1. OH-terminated α-Al₂O₃(0001) with a bridging-OH coverage of 15.3 per nm², reaction O-H* + O-ZnEt* → (O)2Zn* + C2H6 (later ligand exchange; following O-H* + ZnEt2 → O-ZnEt* + C2H6; the grafted Zn is bonded to one O and two OH of the surface), lateral cell area of 1.37 nm²: ωB97M-V//r2SCAN+rVV10 (remark: not checked against measurements) reaction energy to the separated products 0.40 eV, reaction energy ΔE before by-product desorption, products adsorbed 0.11 eV, E_des of the gaseous product 0.29 eV
2. S at the Mo(110)/TiN(001) coincidence interface, 1 solute per 0.84 nm², 12:10 surface unit cell match, twist angle 26.2°, TiN strain -1.9% and -4.1%: PBEsol (remark: the same calculation in r2SCAN missed its lab check; an idealized interface, with no sites tried inside the TiN; the fracture surfaces are metastable) Rice-Wang embrittlement energy per solute atom, signed negative for embrittlers and positive for cohesion enhancers, solute ending up on the TiN fracture surface 1.90 eV
3. normal spinel MgAl₂O₄, B_O defect: r2SCAN (remark: this charge state isn't settled) closest boron–aluminum distance, charge state -2 1.99 Å, B off-site displacement, q = -2 0.16 Å, closest boron–aluminum distance, charge state -3 1.97 Å, B off-site displacement, q = -3 0.24 Å
4. amorphous indium gallium zinc oxide with an atomic ratio of In:Ga:Zn = 5:1:6, Zn atom (bonded to 4 O; 3.27 Å from the defect) at an O vacancy holding one H (charge -1; as H on metal; the missing O was bonded to 4 In; nearest metals In at 1.7 Å, In at 2.2 Å, In at 2.3 Å, In at 2.6 Å and In at 3.7 Å): r2SCAN (remark: not checked against measurements; a learned potential made the glass; it may ionize in a larger cell; metals trap two of the electrons, and in HSE06 such forms are almost never as stable as charge +1; without the cell's charged background, about 0.2 eV higher per unit of positive charge; with the core hole its sign may differ) initial-state ΔBE(Zn 1s) vs. the Zn mean in the defect-free film 0.02 eV, change in the atom's initial-state Zn 1s binding energy on introducing the defect -0.21 eV